Calculated properties

intermediate in the aqueous cleavage of the Si-Br bond of SiH3-Br by F⁻, 3 further explicit waters, etchant at 1 mol/L, associative path; at this point: adduct
functional: ωB97M-V/SMD//B3LYP-D4
Si-Br Wiberg bond order (bond to the leaving group): 0.34
intrinsic atomic orbital charge on the central Si: 0.97 e
intrinsic atomic orbital charge on the leaving Br: -0.78 e
Si-F Wiberg bond order (new bond): 0.47

the intermediate in the aqueous cleavage of the Si-Br bond of Si(SiH3)3-Br (a cluster model of silicon after a halogen's etch) by HF, 1 further explicit water, etchant at 1 mol/L, associative path; at this point: adduct
functional: ωB97M-V/SMD//B3LYP-D4
Si-Br Wiberg bond order (bond to the leaving group): 0.31
intrinsic atomic orbital charge on the central Si: 0.39 e
intrinsic atomic orbital charge on the leaving Br: -0.66 e
Si-F Wiberg bond order (new bond): 0.40